Cd$_{2}$Sn$_{4}$Te$_{5}$S (Cmmm) by DFT (r2SCAN) (remark: doubtful: the cell and its end members may not have kept one structure) -> energy of mixing ΔE$_{mix}$ (reference states: Sn$_{2}$CdS$_{3}$ and Sn$_{2}$CdTe$_{3}$, both in space group I4/mmm) 20.22 meV atom⁻¹
NiAgSO$_{4}$F (P-1), neutral F vacancy defect ($\mathrm{Vac_{F}}$), 32-atom cell by DSH -> calculated widest DOS gap near the Fermi level E$_{F}$ 2.577 eV, calculated energy of the lowest unoccupied state relative to the highest occupied state 2.027 eV, M$_{tot}$ per cell 1 Bohr magnetons, maximum site-projected spin moment 1.943 Bohr magnetons
CdGeN2 (I-42d), (110) surface, 6.9 Å film by DFT (PBEsol) -> ionisation energy 5.60 eV
Sn$_{2}$GeSi$_{3}$N$_{8}$ (R3m), neutral Sn vacancy defect ($\mathrm{Vac_{Sn}}$) (4-fold site), 28-atom cell, from the pure elements by DFT (r2SCAN) -> formation energy 7.14 eV